First-principles data

## CaMg2Tl4Al2 intermetallic [C2/m]
PBEsol results
calculated band gap: 0.0 eV

## inverse trirutile WV2O6, (100) facet, 9.3 Å film
SOGGA results
calculated band gap: 0.0 eV

## Rh4Ni5 intermetallic [I4/mmm]
HSE06 results
calculated band gap: 0.0 eV

## ZrPdIn2 [Cmcm]
HSE06 results
calculated band gap: 0.0 eV